Calculated properties

Al<sub>3</sub>Sc(10-10) slab (#194), terminated by Sc over Al | r²SCAN | work function 4.16 eV
pyrochlore iridate Ir<sub>2</sub>Y<sub>2</sub>O<sub>7</sub>(110) slab, terminated by a half-occupied layer of O over YIrO<sub>3</sub> | r²SCAN | work function 5.52 eV
Au<sub>2</sub>SrSi<sub>2</sub>(103) slab (#139), terminated by Au over Si | r²SCAN | work function 3.93 eV
half-Heusler NiMgSb(111) slab, terminated by Mg over Ni | r²SCAN | work function 2.92 eV